Calculated properties

Compound, Symmetry, System, Method, Remark, Result
MoVS₃Se, #1, "Nb on the Mo site (next to 4 S and 2 Se), 1 of 4 replaced", r2SCAN+D3(BJ), -, density of states within about 0.4 eV of the Fermi energy 0.400 states/eV per atom; DOS spin polarization near EF -26.25 %; total spin moment ms of the cell 3.648 Bohr magnetons; highest spin magnetic moment among all atomic sites 0.934 Bohr magnetons
Mn₂ZnGa, #225, "Fe on the Mn site, 1 of 16 replaced", GGA-PBEsol, -, density of states within about 0.4 eV of the Fermi energy 0.731 states/eV per atom; DOS spin polarization near EF -49.88 %; total spin moment ms of the cell 35.88 Bohr magnetons; highest spin magnetic moment among all atomic sites 2.416 Bohr magnetons
Mo₃VS₄Te₄, #6, "I on the Te site (site 3 of 4), 1 of 8 replaced", rVV10, -, density of states within about 0.4 eV of the Fermi energy 0.480 states/eV per atom
Zr2V3Pt, P63/mmc, "neutral Pt-on-Zr antisite, 36-atom cell", HSE06 hybrid DFT, -, density of states within about 0.4 eV of the Fermi energy 0.629 states/eV per atom
TiAl2, P2/m, -, SCAN, -, density of states within about 0.4 eV of the Fermi energy 0.439 states/eV per atom
Pt₅Se₇STe₂, #2, closely spaced dopants, HSE06+D3(BJ), -, density of states within about 0.4 eV of the Fermi energy 0.160 states/eV per atom
SrCaAg₃, #63, "Cd on the Ca site, 1 of 6 replaced", r2SCAN meta-GGA, -, density of states within about 0.4 eV of the Fermi energy 0.421 states/eV per atom
AgSn₂Sb₃, #9, -, r2SCAN meta-GGA, -, density of states within about 0.4 eV of the Fermi energy 0.135 states/eV per atom
PtPd₃Ni₄, #12, -, r2SCAN meta-GGA, -, density of states within about 0.4 eV of the Fermi energy 1.060 states/eV per atom; highest spin magnetic moment among all atomic sites 0.978 Bohr magnetons
ZnIn₅Te₈, #5, "neutral Te vacancy (site 2 of 4), cell size N_atoms = 28", r2SCAN meta-GGA, -, density of states within about 0.4 eV of the Fermi energy 0.066 states/eV per atom
ZrMo₂Se₄Te₂, -, "neutral Te vacancy (next to 1 Mo and 2 Zr) in a sheet, cell size N_atoms = 27", DFT-LDA, -, density of states within about 0.4 eV of the Fermi energy 0.447 states/eV per atom
TiMoSe₄, -, "As on the Se site (next to 1 Mo and 2 Ti) in a sheet, 12.5% As doping", HSE06 hybrid DFT, -, density of states within about 0.4 eV of the Fermi energy 0.314 states/eV per atom
YSi₂, #191, "Sn on the Si site, 1 of 16 replaced", r2SCAN meta-GGA, -, density of states within about 0.4 eV of the Fermi energy 0.488 states/eV per atom
HgBiAs, #156, "neutral Hg vacancy, cell size N_atoms = 27", MVS, -, density of states within about 0.4 eV of the Fermi energy 0.218 states/eV per atom
Ti2RhCuAl8, P4/mmm, "Hg substituting for Al (next to 5 Al, 2 Rh and 2 Ti), 1 in 16", v2-sregTM, -, density of states within about 0.4 eV of the Fermi energy 0.524 states/eV per atom
BaPdRhGe₂, #119, -, r2SCAN meta-GGA, -, density of states within about 0.4 eV of the Fermi energy 0.574 states/eV per atom
Hf₂ZrTiO₂, #12, -, LAK, -, density of states within about 0.4 eV of the Fermi energy 0.273 states/eV per atom
TaV3Te8, P-6m2, "neutral Te vacancy (site 2 of 4), 36-atom cell", rVV10, -, density of states within about 0.4 eV of the Fermi energy 0.608 states/eV per atom; DOS spin polarization near EF -8.47 %; total spin moment ms of the cell 8.073 Bohr magnetons; highest spin magnetic moment among all atomic sites 1.015 Bohr magnetons
MgNiSi, #129, "neutral Si-on-Mg antisite defect, cell size N_atoms = 48", HSE12s, -, density of states within about 0.4 eV of the Fermi energy 0.351 states/eV per atom
NdRu4Sb12, Im-3, "Pd substituting for Ru, 25% Pd", GGA-PBEsol, -, density of states within about 0.4 eV of the Fermi energy 0.593 states/eV per atom; DOS spin polarization near EF 59.73 %; total spin moment ms of the cell 3.826 Bohr magnetons; highest spin magnetic moment among all atomic sites 3.297 Bohr magnetons
Ti₃PtSe₆, #148, "neutral Pt-on-Se antisite defect, cell size N_atoms = 30", r2SCAN+SOC, "doubtful: the average over energy may be far from the value at the Fermi level itself, and can even change the other way", density of states within about 0.4 eV of the Fermi energy 0.506 states/eV per atom
TaSn₃S₇Se, #156, "neutral Se-on-S antisite defect (site 7 of 7), cell size N_atoms = 36", r2SCAN+D3(BJ), -, density of states within about 0.4 eV of the Fermi energy 0.186 states/eV per atom
In₆Ga, #12, -, r2SCAN meta-GGA, -, density of states within about 0.4 eV of the Fermi energy 0.361 states/eV per atom
TaNi7, P-6m2, "Cu substituting for Ni (site 1 of 3), 1 in 21", r2SCAN meta-GGA, -, density of states within about 0.4 eV of the Fermi energy 1.257 states/eV per atom
1T-NbS2, P-3m1, "N substituting for S, 1 in 18", rVV10, -, density of states within about 0.4 eV of the Fermi energy 0.487 states/eV per atom
SrPbSi, #62, -, EV93, -, density of states within about 0.4 eV of the Fermi energy 0.513 states/eV per atom
Y₅SnSi₂, #140, -, r2SCAN meta-GGA, -, density of states within about 0.4 eV of the Fermi energy 0.906 states/eV per atom
YPd₂Si, #194, "neutral Pd interstitial, cell size N_atoms = 32", r2SCAN meta-GGA, -, density of states within about 0.4 eV of the Fermi energy 0.485 states/eV per atom
Sr₄IrRuO₈, #65, -, MS-B86bl, -, density of states within about 0.4 eV of the Fermi energy 0.276 states/eV per atom; DOS spin polarization near EF -29.95 %; highest spin magnetic moment among all atomic sites 1.483 Bohr magnetons
Fe₁₄CoPt, #221, "neutral Co-on-Fe antisite defect (site 1 of 3), cell size N_atoms = 32", N12, -, density of states within about 0.4 eV of the Fermi energy 0.770 states/eV per atom; DOS spin polarization near EF -20.84 %; total spin moment ms of the cell 74.43 Bohr magnetons; highest spin magnetic moment among all atomic sites 2.600 Bohr magnetons
Ca₂AgZn₃Sn₄, #21, "Ge on the Sn site (site 3 of 3), 1 of 12 replaced", r2SCAN meta-GGA, -, density of states within about 0.4 eV of the Fermi energy 0.233 states/eV per atom
TaWGe₂Si₂, #123, "neutral Si-on-Ge antisite defect, cell size N_atoms = 24", HSE06 hybrid DFT, -, density of states within about 0.4 eV of the Fermi energy 0.192 states/eV per atom